Computed values

Within DD-r2SCANH with spin-orbit coupling, UCo$_{2}$O$_{6}$ (space group P$\bar{3}$1m) is found to have a smallest vertical gap relative to the band gap E$_{g}$, both from DD-r2SCANH of 0.03 eV.